DFT results

r²SCAN run on La₃SnO₃ (001) (C2/m), top layer La, then O and, on the other side, top layer O, then La finished: surface energy averaged over both terminations = 0.96 J/m2, azimuthally averaged mean surface stress (tensile > 0) = -1.0 N/m
r²SCAN run on La₃Cu₂Sn₂ (011) (Immm), top layer a half layer of La, then Sn finished: scalar surface stress ½ Tr f (positive if tensile) = 0.5 N/m
r²SCAN run on NiRu₃Al₄ (001) (Pmmm), top layer RuAl, then Al finished: work function = 4.80 eV
HSE06 run on Bi₃InSn₂Se₈ (C2/m), tin vacancy defect (Vac_Sn) (remark: further charges may be stable) finished: charge-state transition level (+2/-2) referenced to the VBM = 0.32 eV, charge-state transition level (+2/-2) under the CBM = 0.33 eV
r2SCAN+rVV10 with HSE06 band edges run on Ga4GeSb2Te (I-42m), Ge vacancy, in the growth that favours it most (remark: further charges may be stable) finished: formation energy with the Fermi level at midgap = 1.48 eV
DD-RSH-CAM run on CdBe₂Se₃ (Fdd2), substitutional aluminum on the beryllium site (Al_Be), 8a site at (0, 0, 0.5) (remark: further charges may be stable) finished: charge-state transition level (+1/-1) referenced to the VBM = 3.27 eV, charge-state transition level (+1/-1) under the CBM = 0.58 eV
r2SCAN with HSE06 band edges run on MgZnS2 (P-4m2), Zn vacancy (remark: further charges may be stable) finished: charge-state transition level (+2/0) referenced to the VBM = 0.83 eV, charge-state transition level (+2/0) under the CBM = 2.98 eV, charge-state transition level (-1/-2) referenced to the VBM = 1.95 eV, charge-state transition level (-1/-2) under the CBM = 1.86 eV
r²SCAN run on Ge (germanium), lithium interstitial defect complexed with a substitutional carbon impurity (Liᵢ–C_Ge) finished: binding energy of the complex ((C_Ge-Liᵢ)⁺¹ from C_Ge⁰ + Liᵢ⁺¹, energy cost of separating the pair) = -0.10 eV
r²SCAN run on Ca₂Pd₃GaSi₄ (001) (P4̄m2), top layer a half layer of Ca, then Pd finished: work function = 2.49 eV
r²SCAN run on ZrCuSn2 (P4/nmm), (100) surface, ending in ZrCuSn2 over ZrCuSn2 finished: outward displacement of the outermost Zr atoms relative to the slab centre = -0.18 Å, outward displacement of the outermost Cu atoms relative to the slab centre = -0.21 Å, outward displacement of the outermost Sn atoms relative to the slab centre = 0.16 Å
r²SCAN run on K₃Pt₂O₄ (110) (Cmcm), top layer 2 K, then KO₂ finished: scalar surface stress ½ Tr f (positive if tensile) = 0.3 N/m
r²SCAN run on BaAl₂O₄ (barium monoaluminate) (P2₁2₁2₁), (010)-oriented surface, top layer 2 Al, then 2 O, from the bulk band edges finished: ionisation energy = 6.61 eV
r2SCAN with HSE06 band edges run on SiO₂ (silicon dioxide) (Cc), substitutional boron on the silicon site (B_Si), under growth conditions most conducive to the defect, on the 4a site at (0, 0.13, 0) (remark: further charges may be stable) finished: defect formation energy of the 0 charge state for E_F at the valence band edge = 1.53 eV, defect formation energy of the -1 charge state for E_F at the valence band edge = 4.68 eV
HSE06 run on wurtzite AlN (P63mc), Zr on Al's site next to interstitial H finished: metastable charge-state transition level (+2/+1) referenced to the VBM = 3.48 eV, metastable charge-state transition level (+2/+1) under the CBM = 2.12 eV, metastable charge-state transition level (+1/0) referenced to the VBM = 1.34 eV, metastable charge-state transition level (+1/0) under the CBM = 4.26 eV
r²SCAN run on Fe₂Co₂Ge (0001) (R3̄m), top layer a half layer of Ge, then Co finished: outward displacement of the outermost Ge atoms relative to the slab centre = -0.12 Å
r2SCAN with HSE06 band edges run on BeTe (F-43m), Li on Be's site, in the growth that favours it most finished: formation energy with the Fermi level at midgap = 0.14 eV
r2SCAN with HSE06 band edges run on Ca₂CuZn₂P₃ (P6₃/mmc), substitutional europium on the calcium site (Eu_Ca), growth conditions giving the lowest defect formation energy finished: defect formation energy of the +1 charge state for E_F at the valence band edge = 0.35 eV, defect formation energy of the 0 charge state for E_F at the valence band edge = 0.02 eV
r2SCAN+rVV10 with HSE06 band edges run on ordered Mg₀.₂₅Hg₀.₂₅Cd₀.₅S (I4̄2m), substitutional europium on the mercury site (Eu_Hg) finished: unpaired electron count at charge +1 = 6, unpaired electron count at charge 0 = 7
HSE06 run on Hg2Ge2AsP3 (C2), interstitial H finished: charge-state transition level (+1/0) referenced to the VBM = 0.49 eV, charge-state transition level (+1/0) under the CBM = 0.00 eV
r2SCAN+U run on Mg₃MnO₂(BO₃)₂ (111̄) (C2/m), top layer O, then O and O finished: specific surface energy = 1.03 J/m2
r2SCAN+U run on perovskite potassium nickel trifluoride (100) (Pm3̄m), top layer KF, then NiF₂ and, on the other side, top layer NiF₂, then KF finished: surface energy averaged over both terminations = 0.60 J/m2, height of occupied surface states above the valence-band maximum (VBM) = 0.15 eV, energy of the lowest unoccupied surface state below the CBM = 0.69 eV, azimuthally averaged mean surface stress (tensile > 0) = 1.1 N/m
r²SCAN run on ordered Hf₀.₅Zr₀.₅O₂ (Pc), substitutional scandium on the hafnium site complexed with substitutional scandium on the hafnium site (Sc_Hf–Sc_Hf), ordered alloy finished: charge-state transition level (0/-2) referenced to the VBM = 0.48 eV
r2SCAN+rVV10 run on YTe3 (Cmcm), neutral Y vacancy, Y-rich finished: defect formation energy = 6.23 eV
r2SCAN with HSE06 band edges run on ordered BeSn₀.₅Si₀.₅As₂ (I4̄), arsenic vacancy defect (Vac_As), growth conditions giving the lowest defect formation energy finished: formation energy with the Fermi level at midgap = 2.19 eV
r²SCAN run on TaSiAs (P4/nmm), Nb as a dilute alloying solute (remark: it replaces Ta; with a chemical potential of -1.39 eV for the replaced atom) finished: solution enthalpy referenced to the pure solute element = -1.69 eV
HSE06 run on cubic zinc sulphide, zinc vacancy defect complexed with substitutional chlorine on the sulfur site (Vac_Zn–Cl_S) (remark: the host may rearrange around Cl_S–v_Zn(+1)) finished: total spin moment for q = +1 = 0 μ_B
r²SCAN run on LaIr5 (P6/mmm), (0001) surface, ending in LaIr2 over 3 Ir finished: work function = 4.17 eV
HSE06 run on K2AgAs3Se6 (P21/c), N on Se's site, site 4e at 0.22 0.09 0.92 finished: charge-state transition level (0/-1) referenced to the VBM = 0.55 eV, charge-state transition level (0/-1) under the CBM = 1.58 eV
r²SCAN run on BaGa4O7 (P63/m), neutral O vacancy, site 2a at 0 0 0.25, O-rich finished: defect formation energy without geometry optimisation = 5.32 eV, total moment difference (final − initial) = 0.0 μ_B
r²SCAN run on beta-Si3N4 (P63/m), vacancy of Si next to interstitial O (remark: the host may rearrange around v_Si–O_i(-6); v_Si–O_i(-6) may not be converged; v_Si–O_i can rearrange into a lower defect; v_Si(-4) may not be converged; v_Si can rearrange into a lower defect; the host may rearrange around O_i(-2)) finished: binding energy of the complex ((Vac_Si-Oᵢ)⁻⁶ from Vac_Si⁻⁴ + Oᵢ⁻², energy cost of separating the pair) = -1.86 eV
r2SCAN+rVV10 with HSE06 band edges run on In2Te2Se (Cc), interstitial Te, in the growth that favours it most finished: formation energy with the Fermi level at midgap = 1.39 eV
r²SCAN run on La₃AgGeS₇ (101̄0) (P6₃), top layer S, then S and La finished: height of occupied surface states above the valence-band maximum (VBM) = 0.21 eV, scalar surface stress ½ Tr f (positive if tensile) = 0.6 N/m